Calculated properties

crystal	space group	case	functional	result
scandium tantalate (ScTaO$_{4}$)	#115	at 4 GPa	PW91	calculated bandgap 2.6 eV
CoPtSi$_{2}$	#4	-	PBE	cell volume per atom 13 A^3/atom